DFT results

rev-vdW-DF2 predicts that the AlCl2 adsorbate on the Al/Co-terminated CoAl(110) facet has a shortest bond from adsorbate Al to surface Co of 2.24 Å, a shortest bond from adsorbate Al to surface Al of 3.01 Å, a shortest bond from adsorbate Cl to surface Co of 2.42 Å and a longest Al-Cl bond length within the adsorbate of 2.26 Å.
r2SCAN+rVV10 gives AlMe2(OiPr) adsorbed on bare Co(0001) (molecular adsorption, coverage 0.68 nm⁻²) (remark: at best metastable, as a reacted form is lower in r2SCAN+rVV10) a shortest bond from adsorbate Al to surface Co of 2.66 Å, a shortest bond from adsorbate O to surface Co of 1.95 Å, a largest change in Al-O bond length on adsorption of 0.111 Å, a largest change in Al-C bond length on adsorption of 0.035 Å and a largest change in C-O bond length on adsorption of 0.020 Å.
vdW-DF2 predicts that Al(NMe2)3 adsorbed on bare CoSi2(111), ending in a Si-Co-Si trilayer (molecular adsorption, coverage 0.91 nm⁻²) has a shortest bond from adsorbate Al to surface Co of 2.49 Å.